Calculated properties

Task: estimate the RPBE-D3//r²SCAN+rVV10 result for HF on hydroxylated α-cristobalite SiO2(101) with 4.9 Q3 silanols per nm² (coverage 0.61 per nm², intact) (remark: the same calculation in r2SCAN+rVV10 missed its lab check).
Answer: electronic adsorption energy ΔE_ads, exothermic negative -0.53 eV